Crystal & Symmetry & Case & Functional & Remark & Result \\
\hline
hydrogen-passivated Si(100)-2×1 surface with a single H on every dimer atom & - & F atom (bonded to Si of the surface; one of 2 alike) of reacted F2 (split into 2 × F (on Si)), coverage 0.85 × 10¹⁴ cm⁻² & r2SCAN ΔSCF on r2SCAN+rVV10 geometries & not checked against measurements; other products may be lower & BE(F 1s) − BE(F 1s, F bonded to F in F$_{2}$ gas) -6.03 eV; F 1s BE shift due to initial-state effects (reference: F attached to one F in an isolated F$_{2}$ molecule) -3.00 eV; F 1s final-state shift with respect to F bound to F in gas-phase F$_{2}$ -3.03 eV \\
a Ga vacancy near the interface of Al2O3 on GaN(0001) & - & 6.1 Å into the GaN from interface 1, the Ga face, (0001), of GaN against Al2O3, at a site bonded to 4 N & HSE06 & one site in one model; a metastable level; a broken-symmetry spin state; this method missed its lab check & vertical transition level relative to the valence band maximum of GaN, q = +1 → 0 1.10 eV; structural relaxation energy after vertical charging, q = +1 to q = 0 0.38 eV; vertical transition level relative to the valence band maximum of GaN, q = 0 → +1 0.35 eV; structural relaxation energy after vertical charging, q = 0 to q = +1 0.37 eV; mass-weighted structural difference between the equilibrium geometries in charge states +1 and 0 1.6 amu^½ Å \\
gaseous WCp(CO)(NO)⁻ & - & doublet, anion of: carbonyl(cyclopentadienyl)(nitrosyl)tungsten & ωB97X-D3(BJ) & - & zero-point energy E$_{ZP}$ 2.718 eV \\
free-standing (001) slab of polar orthorhombic (Pca21) HfO$_{2}$ with 6 cation layers & - & polar c axis, 1×2 supercell, 1 OH⁻ adsorbed on the positive surface and as many H⁺ on the negative surface per 52 Å² cell & r2SCAN+rVV10 & not checked against measurements & average bond length of OH coordinated to 2 cations on the positively polarized surface 2.14 Å; ⟨q$_{Bader}$⟩ for OH coordinated by 2 cations on the positive polar face -0.66 e \\
adsorbate-free Pt(111) & - & one impact of a neutral 14.3 eV Xe atom, incidence angle 45° from the surface normal, impact parameters 1.72 and 1.99 Å to two top-layer Pt atoms, slab at 0 K, depth measured from the topmost host atom, positive inward & r2SCAN molecular dynamics & one trajectory, not a mean & projectile depth d(t = 80.5 fs) -1.87 Å; projectile depth d(t = 90.9 fs) -1.74 Å; projectile depth d(t = 127.8 fs) -1.84 Å; projectile depth d(t = 164.5 fs) -2.54 Å; projectile depth d(t = 218 fs) -3.68 Å; projectile depth d(t = 253.7 fs) -4.44 Å \\
MgZn2-type KAg$_{2}$ & - & r²SCAN geometry & LAK + Boltzmann transport with a constant mean free path & not checked against measurements & orbital contribution to the transverse MR ratio (3-axis avg., B·λ = 100 T·nm) 1.0 %; orbital contribution to the transverse MR ratio (3-axis avg., B·λ = 1000 T·nm) 34 %; orbital Δρ$_{∥}$/ρ$_{0}$ averaged over three axes at Bℓ = 100 T·nm 0.30 %; orbital Δρ$_{∥}$/ρ$_{0}$ averaged over three axes at Bℓ = 1000 T·nm 8.4 % \\
orthorhombic (Pca2_1) Hf$_{0.5}$Zr$_{0.5}$O$_{2}$(111) ferroelectric capacitor with Ru(0001) electrodes at zero bias & - & 6 cation planes thick, ordered alloy, hcp Ru strained to fit the film, abrupt single-domain model, polarization counted from cubic fluorite, with 1/2 O added and 1/2 H added for each outermost cation at its top interface, at the top electrode & TASK on r2SCAN+rVV10 geometries & the same calculation in r2SCAN+rVV10 missed its lab check; includes any change in the interface's bonding & change in electron barrier height on polarisation reversal (pointing away from the electrode minus towards it) -0.32 eV \\
oxygen vacancy in 3:1:1 amorphous In-Ga-Zn oxide (In:Ga:Zn cation ratio) & - & sample mean & HSE06 (relaxed in HSE06) + transition-state theory with r2SCAN prefactors & a learned potential made the glass; not checked against measurements & effective activation energy of defect diffusion, charge state +2, 100 to 400 °C 1.31 eV \\
Al2Y & Fd-3m & Al vacancy & r²SCAN & - & defect relaxation volume (192-site supercell) -2.2 Å^3; minimum distance between the vacant lattice site and Al 2.75 Å \\
gaseous TaCl5(NH3)⁺ & - & doublet, cation of: amminepentachlorotantalum & ωB97X-D3(BJ) & - & zero-point energy E$_{ZP}$ 1.269 eV \\
alpha-quartz SiO2 & P3221 & N on O's site next to interstitial F, charge -1, spin 1/2, about C1 symmetry, nucleus: O with 2 Si at 1.61 to 1.62 Å, 2.8 Å from the atom with the most spin & PBEsol on HSE06 geometries & - & ¹⁷O isotropic hyperfine coupling constant -2.18 MHz; ¹⁷O dipolar hyperfine coupling T (A∥ = a$_{iso}$ + 2T) -3.68 MHz; eQV_zz/h at the ¹⁷O nucleus -5.35 MHz; atomic spin population (Voronoi partitioning) 0.019 electrons \\
Na (single atom) / free-standing pristine 1L 1H-NbS$_{2}$ & - & - & r2SCAN+rVV10 on rev-vdW-DF2 geometries & not checked against measurements; noisy, as this method makes the sheet falsely magnetic & permeation barrier across the sheet, referenced to the landing site 6.14 eV \\
Al-doped HfO2/SiO2 on Si(001) & - & O atom (bonded to 1 Si at 1.63 Å and 2 Hf at 2.20 to 2.24 Å; 0.6 Å into the amorphous SiO2 from the SiO2/HfO2 interface nearest the channel's lower face) in a stack & r2SCAN ΔSCF on HSE06 geometries & atoms' shifts narrowly missed their lab check; one small model of the interface & O 1s photoelectron peak shift in binding energy, zeroed at the mean line within the amorphous SiO$_{2}$ film on the channel's upper side -0.34 eV \\
amorphous InGaZnO$_{4}$ with a low mass density of 5.24 g cm⁻³ & - & In atom (bonded to 5 O at 2.11 to 2.18 Å), melt-quench model no. 8, without defects & HSE06 on r2SCAN geometries & such values missed their lab check, which had only other elements; a learned potential made the glass & indium-115 quadrupolar coupling C_Q 266 MHz \\
O vacancy with added 2 H near the interface of amorphous HfO2 on monolayer WSe2 & - & z = 2.0 Å into amorphous HfO$_{2}$, with z = 0 at interface 1 & HISS & one site in one model; the same calculation in HSE06 missed its lab check & trap energy above the valence band of 1L WSe$_{2}$, +2/0 transition 1.21 eV \\
(111) SrF$_{2}$ surface & - & reaction Sr* + 2 F* + C2H6(g) → Sr vacancy + SrF(C2H5)(g) + HF(g) at a top Sr atom (originally bonded to 7 F), surface area of 1.29 nm² per cell & ωB97M-V//r2SCAN+rVV10 & r2SCAN+rVV10 missed its lab check on which materials etch & energy change of the overall reaction per etched atom 9.75 eV \\